Computed values

| formula | symmetry | theory | shortest distance from Hf to its first shell of neighbours [Å] | longest distance from Hf to its first shell of neighbours [Å] |
|---|---|---|---|---|
| ordered Hf₀.₅Ti₀.₅SeTe | No. 10 | rVV10 | 2.692 | 2.891 |